DFT results

[LDA] Hf2ZnAl in Amm2, no. 38: enthalpy of formation = -0.3 eV/atom